DFT (r2SCAN) predicts that the Ag-Au-In compound Ag₄AuIn [No. 65] has a Vzz(In) of 1.29 ×10²¹ V/m², an EFG asymmetry (In) of 0.48, a size of the In NMR quadrupolar coupling CQ of 24.2 MHz and a highest-frequency In NQR line of 3.95 MHz.